Simulation summary

| Compound | Case | Method | Remark | Result |
|---|---|---|---|---|
| amorphous InGaZnO4 slab bearing 6.9 OH per square nanometer of surface | band of the bend of OH bonded to two Zn (mixed with the bend of OH bonded to Ga and Zn; the higher in wavenumber of 2 such; 2 modes per cell) at the reacting site after the step O-H* + O-AlCl2* → (O)2AlCl* + HCl (earlier: AlCl3 monomer binds at O-H and loses Cl as HCl), 1.2 nm² per periodic cell | r2SCAN+rVV10 | not checked against measurements; one small patch, and a learned potential made the glass; other bonds also changed, which the equation doesn't show; the product may have lower forms | out-of-plane IR intensity per cell 37 km/mol |
| Si dangling bond back-bonded to three O atoms near the SiO2/Si(110) interface | 4.3 Å into the amorphous SiO2 from interface 2, total charge 0, reaction: Si-H + HF → Si-F + H2 | HISS | one path at one site in one model; the reactants have a lower arrangement; not checked against measurements | forward activation energy 1.45 eV; reaction energy, ΔE -1.34 eV |
| amorphous Ga-Zn oxide (Ga:Zn = 1:1) | O atom (neighbours Ga at 1.81 Å (which has 4 O), Zn at 1.89 Å (4 O), Zn at 1.95 Å (4 O); 2.65 Å from the defect) at interstitial H (charge -1; as H on metal; nearest metals Zn at 1.6 Å, Zn at 1.7 Å, Ga at 2.8 Å, Ga at 3.3 Å and Zn at 3.4 Å) | HSE06 ΔSCF on r2SCAN geometries | not checked against measurements; a learned potential made the glass; usually not the lowest form at this charge; includes a lasting rearrangement of the glass; without the cell's charged background, about 0.2 eV higher per unit of positive charge | core-electron binding energy shift ΔCEBE of O 1s from the O mean in the defect-free film -0.37 eV |
| 2×1-reconstructed Si(100) surface with each dimer atom capped by a single hydrogen atom | reaction Si-H* + Ta(OEt)5 → Si-Ta(OEt)4* + EtOH (ligand exchange on a hydrogen-ended surface), A_cell = 1.18 nm² | transition-state theory on r2SCAN+rVV10 | not checked against measurements; crowded by its periodic images; the products lie above the transition state | log10(k/s⁻¹) from the adsorbed state at 100 °C -0.3; log10(k/s⁻¹) from the adsorbed state at 200 °C 2.5; log10(k/s⁻¹) from the adsorbed state at 300 °C 4.3; log10(k/s⁻¹) from the adsorbed state at 400 °C 5.6 |
| gaseous Nb2Sr(dmae)2(C2H6O)2(OEt)10 (C2H6O has SMILES CCO) | from the crystal with space group Pbcn, 4 formula units per primitive cell, an ordered model of a disordered crystal | rev-vdW-DF2 | - | net dipole moment 0.93 D; average Nb–O bond length 1.990 Å; average Sr–O bond length 2.596 Å; average Sr–N bond length 2.815 Å; mean bridged Nb-Sr distance 3.782 Å |
| amorphous indium gallium zinc oxide with an atomic ratio of In:Ga:Zn = 2:3:1 | Zn atom (bonded to 4 O; 3.25 Å from the defect) at an O vacancy holding one H (charge +1; as H on metal; the missing O was bonded to 3 In; nearest metals In at 2.0 Å, In at 2.1 Å, In at 2.4 Å, Ga at 3.1 Å and Zn at 3.3 Å) | HSE06 on r2SCAN geometries | such values missed their lab check; a learned potential made the glass | ⁶⁷Zn quadrupole coupling constant (C_Q) 26.7 MHz |
| all-amorphous Al2O3-on-InGa3Zn2O8 stack | Zn atom (bonded to 4 O at 1.89 to 2.02 Å; 2.6 Å from the defect's centre; 5.6 Å into the amorphous InGa3Zn2O8 from the interface) at an O vacancy (charge +2; 6.5 Å into the amorphous InGa3Zn2O8 from the interface) in a stack | HSE06 ΔSCF | atoms' shifts narrowly missed their lab check; one small model of the interface; includes a wider rearrangement of the stack; atoms move off their sites | Zn 2p XPS peak shift toward higher binding energy from the average position inside the amorphous InGa3Zn2O8 before the defect is introduced 1.18 eV |
| amorphous indium-gallium oxide (2:1 In:Ga) | O atom (of a hydroxyl; neighbours Ga at 1.95 Å (which has 5 O), Ga at 2.03 Å (6 O), In at 2.32 Å (5 O); H at 0.994 Å; 0.99 Å from the defect) at interstitial H (charge +1; as a hydroxyl; nearest metals Ga at 2.5 Å, Ga at 2.6 Å, Ga at 2.6 Å, In at 2.8 Å and In at 2.9 Å) | r2SCAN with half a core hole | such values missed their lab check; a learned potential made the glass | O K-edge NEXAFS onset shift referenced to the same atom without the defect 2.03 eV; shift of the intensity-weighted mean energy of the O K-edge absorption vs. the same atom with the defect absent 1.62 eV |